* La$_{3}$SCl$_{3}$ (Pm$\bar{3}$m): r2SCAN+rVV10 theoretical bandgap energy 0.00 eV
* In2Ti2O7 (C2/m): DD-r2SCANH with spin-orbit coupling theoretical bandgap energy 5.85 eV
* AgHgCdAlS$_{4}$ (I$\bar{4}$): an optimally tuned hybrid with spin-orbit coupling theoretical bandgap energy 2.48 eV
* ZnScGaO$_{4}$ (P4$_{1}$22): r2SCAN theoretical bandgap energy 3.88 eV